First-principles data

Within PBE+D3(BJ), wurtzite AlN (space group P63mc) (+1.5% biaxial strain in the (0001) plane) is found to have a strain energy E<sub>s</sub> of 6.430 meV atom⁻¹ and a ⟨σ<sub>∥</sub>⟩ (tension positive) of 6.446 GPa.
Within PBEsol, GdCoAgB<sub>2</sub> (space group I-4m2) is found to have a calculated energy gap of 0.00 eV.
In experiments on Y3Ni13B2 (phase not stated), the saturation moment per atom is 0.0139 μB (5 K, in 5 T, weak ferromagnetism). Within LDA, Y<sub>3</sub>Ni<sub>13</sub>B<sub>2</sub> (space group P6/mmm) is found to have a net magnetization of 0.00 Bohr magnetons per atom.
Mo<sub>3</sub>SnS<sub>4</sub>Se<sub>4</sub> (space group Pmm2) was studied in LDA, where its mean density of states in a window of roughly ±0.4 eV centred on E<sub>F</sub> equals 0.239 states/eV per atom.
Mg<sub>4</sub>Zn<sub>3</sub>O<sub>7</sub> (space group Cm) (+1.5% uniaxial deformation along [001]) was studied in rigid-ion Morse (force field), where its strain energy E<sub>s</sub> equals 1.801 meV atom⁻¹ and its uniaxial stress (tension positive) equals 4.191 GPa.
Within SevenNet-0 (machine-learned potential), Ba4ScSbTa2O12 (space group P4/mmm, no. 123) (+2% uniaxial deformation along [110], cell otherwise fixed) is found to have a strain energy E<sub>s</sub> of 4.223 meV atom⁻¹ and a uniaxial stress (tension positive) of 4.388 GPa.
Sr<sub>2</sub>PbSnO<sub>6</sub> (space group Fm-3m) (fixed Sr<sub>2</sub>TiSnO<sub>6</sub> cell) was studied in HSE06, where its calculated energy gap equals 2.63 eV.
Within PET-OMat-S (machine-learned potential), ordered Mg<sub>0.125</sub>Zn<sub>0.875</sub>O (space group Pm) is found to have an average volume per atom of 12.4 Å³/atom.
Sc2Fe17C3 (space group R-3m) was studied in PBEsol, where its average volume per atom equals 11.1 Å³/atom.
Within r2SCAN+rVV10, WVS2Se2 (space group P3m1, trigonal) (under an applied pressure of 1.5 GPa) is found to have a net magnetization of 0.15 Bohr magnetons per atom.
Measurements on unstrained SiC (3C, F-43m) find a smallest direct gap of 6.0 eV (298 K). 4H-SiC (space group P63mc) (-3% uniaxial strain along [0001]) was studied in HSE06, where its calculated minimum direct band gap equals 4.400 eV.
Within PBE+D3(BJ), HfZrSnS6 (space group P3m1) (-2% biaxial strain in the (0001) plane) is found to have a calculated minimum direct band gap of 1.377 eV.
Within PBEsol, ordered Hg<sub>0.25</sub>Zn<sub>0.75</sub>S<sub>0.75</sub>Te<sub>0.25</sub> (space group Cm) (-0.75% uniaxial deformation along [001]) is found to have a strain energy E<sub>s</sub> of 0.223 meV atom⁻¹ and a uniaxial stress (tension positive) of -0.417 GPa.
Within PBE, CaHgGeSe3 (space group P-6) is found to have a lowest optical-branch frequency at the BZ center (negative for an imaginary mode) of 31.45 cm^-1.
Within PBE, FeCo<sub>3</sub>B<sub>4</sub> (space group Pm) (+1.5% uniaxial deformation along [001]) is found to have a mean density of states in a window of roughly ±0.2 eV centred on E<sub>F</sub> of 0.516 states/eV per atom, a degree of spin polarisation around E<sub>F</sub> of -44.99 %, a highest spin magnetic moment among all atomic sites of 1.076 μB, a strain energy E<sub>s</sub> of 1.453 meV atom⁻¹ and a uniaxial stress (tension positive) of 3.745 GPa.
Within PBEsol, rock-salt SrO (space group Fm-3m) is found to have an energy difference ΔE with respect to the P63/mmc phase of -81.17 meV atom⁻¹.